First-principles data

Crystal, System, Method, Remark, Electronic reaction energy [eV], Reaction free energy with each gas at 1 bar (200 °C) [eV], Reaction free energy with each gas at 1 bar (300 °C) [eV], Reaction free energy with each gas at 1 bar (400 °C) [eV]
reaction MoHCp(CO)3(g) → Mo(s) + 5/2 C2H2(g) + 3 CO(g) + 1/2 H2(g), -, rev-vdW-DF2, "this method missed its lab check, putting depositions too far uphill", 8.14, 4.09, 3.32, 2.57
the reaction Ru(dmpd)2(g) + 3 CH3CH(CH3)OH(g) → Ru(s) + 3 CH3C(CH3)O(g) + 7 C2H4(g), "dmpd: 2,4-dimethylpentadienyl", rev-vdW-DF2, "this method missed its lab check, putting depositions too far uphill", 4.65, -1.08, -2.14, -3.19
reaction MoCl5(g) + 13/4 SiH2I2(g) → MoSi2(s) + 5/4 SiCl4(g) + 13/2 HI(g), -, r²SCAN+rVV10//rev-vdW-DF2, "this method missed its lab check, putting depositions too far uphill", -0.66, -2.63, -2.98, -3.34
reaction Ir(acac)3(g) + 9 (CH3)2NNH2(g) → Ir(s) + 9 CH3NCH2(g) + 9 HCN(g) + 6 CO(g) + 39/2 H2(g), acac: acetylacetonate, rev-vdW-DF2, "this method missed its lab check, putting depositions too far uphill", 25.56, -3.51, -8.35, -13.25
reaction 3/4 [AlH(CH3)2]2(g) + 1/2 [RhCl3]2(g) → Rh(s) + 3/2 Al(CH3)Cl2(g) + 3/2 CH4(g), -, r²SCAN+rVV10//rev-vdW-DF2, "this method missed its lab check, putting depositions too far uphill", -5.58, -6.52, -6.73, -6.93
reaction Sc(Me-amd)3(g) + 3 AlH3(N(CH3)3)(g) → Al3Sc(s) + 3 N(CH3)3(g) + 3 CH3CHNCH3(g) + 3 HCN(g) + 6 H2(g), "Me-amd: N,N'-dimethylacetamidinate", optB88-vdW//rev-vdW-DF2, "this method missed its lab check, putting depositions too far uphill", 8.76, 0.78, -0.69, -2.15